Calculated properties

1. KZrTe2 in R3m, Sb substituting for Te (site 2 of 2), 1 in 14: r2SCAN DOS within ~0.4 eV of E<sub>F</sub> 0.524 states/eV per atom